| Formula | Symmetry | System | Functional | Remark | Result | experiment |
|---|---|---|---|---|---|---|
| HgZn<sub>4</sub>Se<sub>4</sub>S | Imm2 | - | r²SCAN | - | elastic shear modulus 27 GPa; E-modulus 70 GPa | - |
| Ca<sub>2</sub>FeReO<sub>6</sub> | P2<sub>1</sub>/c | - | r²SCAN | - | volume 11.4 Å^3/atom | - |
| CuMg<sub>2</sub>AlSe<sub>4</sub> | I-4 | - | r²SCAN | - | elastic shear modulus 23 GPa; E-modulus 60 GPa | - |
| TiTe<sub>4</sub> | P4/mcc | (210) slab | r²SCAN | - | WF 4.52 eV | - |
| CaAl<sub>2</sub>O<sub>4</sub> | P2<sub>1</sub>/m | (010) slab | r²SCAN+rVV10 | - | E<sub>surf</sub> 1.29 J/m² | - |
| Sc<sub>5</sub>Pb<sub>3</sub> | P6<sub>3</sub>/mcm | (11-22) slab | r²SCAN | - | E<sub>surf</sub> 1.13 J/m² | - |
| Co<sub>7</sub>Pt | Fm-3m | dilute Ta dopant | r²SCAN | - | tantalum heat of solution -0.16 eV; heat of solution of tantalum at its solubility limit 1.51 eV; volume change per Ta solute atom 5.9 Å3 | - |
| CdSbP | I2<sub>1</sub>2<sub>1</sub>2<sub>1</sub> | (110) slab | HSE06, as a correction to r²SCAN+rVV10 | - | IP (HSE06) 4.19 eV; hybrid-functional (HSE06) electron affinity at the most stable facet 3.70 eV | - |
| Y<sub>2</sub>ZnS<sub>4</sub> | Pnma | - | HSE06 | - | calculated E<sub>g</sub>^dir 3.38 eV | - |
| Ti<sub>3</sub>CrCo<sub>2</sub> | Cmmm | (010) slab | r²SCAN | - | H adsorption energy (r2SCAN) -0.91 eV; OH adsorption energy (r2SCAN) -2.098 eV; atomic hydrogen adsorption energy minus OH adsorption energy from the r²SCAN meta-GGA 1.19 eV | - |
| GdBiS3 | Pnma | - | r²SCAN+rVV10 | - | volume 23.4 Å^3/atom | - |
| FeSbS | P21/c | Co on Fe's site | the study of a defect (r²SCAN, against HSE06's band edges) | - | formation energy of the defect with the Fermi level at mid-gap, under growth conditions that favour it -0.16 eV | - |
| Y2Ir2Ga | C2/c | - | r²SCAN | - | calculated E<sub>g</sub> 0.00 eV | - |
| CaScO<sub>2</sub>Cl | C2/m | (001) slab | r²SCAN | - | E<sub>surf</sub> 0.40 J/m² | - |
| HfN | P6<sub>3</sub>/mmc | - | r²SCAN | - | crystal density 13.75 g/cc; cohesive energy 7.49 eV per atom; DOS at the Fermi level 0.099 per eV per atom | HfN (Fm-3m): density 14 g/cm³; HfN (cubic, Fm-3m): cohesive energy 7.57 eV per atom (atomization energy from thermochemical data at 298 K) |
| BiWO2 | P2/c | - | r²SCAN | - | formation energy from the elements -1.01 eV per atom | - |
| ScInTe2 | R-3m | - | r²SCAN+rVV10 | - | formation energy from the elements -0.99 eV per atom | - |
| Ba<sub>2</sub>Pd<sub>9</sub>Sb<sub>3</sub> | C2/c | (10-1) slab | r²SCAN | - | WF 3.06 eV | - |
| Ca<sub>8</sub>La<sub>8</sub>Co<sub>7</sub>RhNb<sub>8</sub>O<sub>48</sub> | P1 | - | r²SCAN+U | - | bulk modulus B<sub>0</sub> 158 GPa | - |
| TiMnAs<sub>2</sub> | P-3m1 | - | r²SCAN | - | crystal density 6.02 g/cc; ΔE vs. competing phases -25 meV atom⁻¹; cohesive energy 4.19 eV per atom; DOS at the Fermi level 0.43 per eV per atom | - |
| Nd3AlSe6 | Cmc21 | (110) surface | band alignment in G0W0 (on r²SCAN's bands) | 4f levels left out | G0W0 ionization potential of the most stable surface 6.67 eV; depth of the G0W0 quasiparticle conduction band edge below the vacuum level 3.60 eV | - |
| Ti<sub>3</sub>W<sub>2</sub>O<sub>12</sub> | Pbcn | potassium interstitial defect | the study of a defect (r²SCAN, against HSE06's band edges, with one trapped carrier's self-interaction removed) | - | formation energy of the defect with the Fermi level at mid-gap, under growth conditions that favour it -0.30 eV; interstitial formation energy at mid-gap (elemental reference) -3.49 eV | - |
| Sr<sub>2</sub>Pt<sub>3</sub>O<sub>8</sub> | C2/m | - | r²SCAN | - | calculated E<sub>g</sub>^dir 1.53 eV; calculated band gap including spin-orbit coupling 1.50 eV | - |
| Pb2SeS | R-3m | - | HSE06 with spin-orbit coupling where it matters, averaged at 300 K, over all directions | - | ⟨m<sub>h</sub>*⟩ (HSE06) 0.09 m₀ | - |